Simulation summary

tetragonal Ti3In intermetallic in No. 123 by rev-vdW-DF2 (remark: doubtful) → mean carrier speed at the Fermi energy 1.882 10⁵ m/s
rhombohedral PdBiSn intermetallic in No. 160 by DFT (PBEsol) (remark: doubtful) → mean carrier speed at the Fermi energy 8.110 10⁵ m/s
cubic NbWMo2 intermetallic in No. 225, lattice fixed to that of NbWCr2 by optB86b-vdW (remark: doubtful) → mean carrier speed at the Fermi energy 7.393 10⁵ m/s
TiGe in Cmmm, on the lattice of TiSi by DFT (PBEsol) (remark: doubtful) → mean carrier speed at the Fermi energy 4.397 10⁵ m/s
auricupride (AuCu3) by optB86b-vdW (remark: doubtful) → mean carrier speed at the Fermi energy 8.424 10⁵ m/s
rhombohedral SmAg2Zn intermetallic in No. 166 by DFT (PBEsol) → mean carrier speed at the Fermi energy 1.042 10⁵ m/s, electron spin polarization in an energy window around E_F 86.85 %, maximum spin magnetic moment on a single atom 5.491 μ_B, relative energy E_rel (reference: C2/c structure) 31.09 meV atom⁻¹
hexagonal AuBi intermetallic in No. 194 by optB88-vdW (remark: doubtful) → mean carrier speed at the Fermi energy 9.263 10⁵ m/s
HfPo in P63/mmc by DFT (PBEsol) → mean carrier speed at the Fermi energy 2.235 10⁵ m/s